intermetallic CoTi(110) surface (Pm-3m), 12.5 Å thick film
functional: RPBE
density of states within about 0.2 eV of the Fermi level: 0.796 states/eV per atom

ordered Mg0.5Zn0.5O (P3m1), substitutional N on the O site (next to 1 Mg and 3 Zn), 8.33% N substitution
functional: r2SCAN
net spin moment of the cell: 1 μB
largest spin moment on one atom: 0.559 μB